DFT results

[CCSD(T)//PBE0-D3(BJ)] gas-phase reaction LaI3 → LaI2 + I (remark: not checked against measurements): bond dissociation energy at 298 K (as an enthalpy) = 373.0 kJ/mol
[ωB97M(2)//PBE0-D3(BJ)] gas-phase reaction SeCl(OH) → SeCl + OH (remark: not checked against measurements): bond dissociation energy at 298 K (as an enthalpy) = 275.9 kJ/mol
[CCSD(T)//PBE0-D3(BJ)] gas-phase reaction Zr(NMe2)3(OMe) → Zr(NMe2)2(OMe) + NMe2 (remark: not checked against measurements): bond dissociation energy at 298 K (as an enthalpy) = 368.0 kJ/mol
[PBE0-D3(BJ)] gas-phase reaction Al(CF3)Cl2 → AlCl2 + CF3 (remark: not checked against measurements): bond dissociation energy at 298 K (as an enthalpy) = 293.7 kJ/mol, reaction entropy at a temperature of 298 K and a pressure of 1 bar = 160 J/(mol K)